First-principles data

At the DFT (r2SCAN) level, cubic Zn3Cu3Te2O12 [I213] shows a cell volume per atom of 11.0 Å³/atom.

According to DFT (r2SCAN), orthorhombic Zn3PdSr [Cmcm] has an interband imaginary permittivity ε″ at 3 eV of 4.6 and an interband imaginary permittivity ε″ at 5 eV of 3.3.

According to DFT (r2SCAN), orthorhombic AlMn [Pmma] has an average Mn Bader charge of -0.45 e and an average Al Bader charge of 0.45 e.

According to DFT (r2SCAN), monoclinic AmHF10B2 [P21/m] has an electron mass parallel to the b-axis of 6.0 m_e.